| compound | symmetry | theory | remark | ΔHf [eV atom⁻¹] |
|---|---|---|---|---|
| BeZnSeTe | R3m, #160 | DFT (PBE) | - | -0.55 |
| ordered Ta0.5Nb0.5N | Pmmn, #59 | optB88-vdW | doubtful: it includes the strain energy of another functional's geometry | -1.17 |
| Ta5Pt3Si8 | Pm, #6 | PET-OMAD-S (machine-learned potential) | - | -0.46 |
| ordered RuSn0.5Si0.5 | P-6m2, #187 | DFT-LDA | doubtful: it includes the strain energy of another functional's geometry | 0.01 |
| NiMn | R-3m, #166 | PET-OMat-S (machine-learned potential) | - | 0.06 |
| SnPb3Ge4 | Pmm2, #25 | DFT (PBE) | - | 0.19 |
| PdCu5Sn6 | P-3m1, #164 | r2SCAN meta-GGA | - | -0.08 |
| TaTi3Si3Ge | Pmm2, #25 | DFT (PBEsol) | - | -0.51 |
| ordered Hg0.5Zn0.5S | P3m1, #156 | PBE+D3 | doubtful: it includes the strain energy of another functional's geometry | -0.54 |
| Hf2ZrMoO8 | Amm2 | TPSS | doubtful: it includes the strain energy of another functional's geometry | -3.06 |
| ordered Hf0.5Zr0.5N | P-6m2, #187 | DFT (PBE) | - | -1.37 |
| PbSiGe2 | P-4m2, #115 | PET-OMat-S (machine-learned potential) | - | 0.22 |